DFT results

PBEsol on HSE06 geometries predicts that a Sr substitutional on Hf neighboring a vacancy on the O sublattice (Sr(Hf)–V(O)) in m-HfO2 (q = +1, S = 1/2, 3-fold coordinated O site with a mean Hf–O distance of 2.08 Å, approximate C1 symmetry) (remark: this charge is never the stable one) has a total spin-up minus spin-down population of the Hf atoms of -0.03 electrons, a total spin-up minus spin-down population of the O atoms of 1.02 electrons and a total spin-up minus spin-down population of the Sr atoms of 0.01 electrons.